Calculated properties

crystal  space group  system  method  result
ScHfFe4  F-43m  (210) surface  r²SCAN  surface energy 2.47 J m-2
Zn30GeTe24S5  #5  -  HSEsol  heat of formation -0.57 eV atom⁻¹
intermetallic LiIr  #187  -  r²SCAN  elastic shear modulus 67 GPa; E-modulus 177 GPa
SnPb2Zr4Hf2C4  #187  -  PBEsol  bulk modulus B_0 123 GPa
CdSn4Te5 (cadmium tin telluride)  #166  -  r2SCAN+rVV10  volume 30.9 Å³/atom
PbMg2Zn7SnTeO16  C2221  -  r²SCAN  theoretical E_gap with SO coupling 1.64 eV
Zr2AsN2  P-3m1  face: (0 0 1), rich: N  r²SCAN  (001) surface energy γ for the lowest-energy termination at the nitrogen-rich limit 1.24 J m-2; work function of the energetically preferred (001) termination in the nitrogen-rich limit 5.18 eV
La2SnTe (lanthanum tin telluride)  #166  (10-17)-oriented surface  r²SCAN  work function Φ 3.76 eV
intermetallic Co11Ga  #164  -  r²SCAN  bulk modulus B_0 199 GPa
intermetallic Pt8Pb  #139  -  r²SCAN  bulk modulus B_0 235 GPa
K2FeGeSi2O9  P-1  -  r2SCAN+U  crystallographic density D_x 3.46 g/cm³; E_hull (compound itself excluded from the hull) 54 meV/atom
Cd16Ge15As32Te  #81  -  HSEsol  volume 25.1 Å³/atom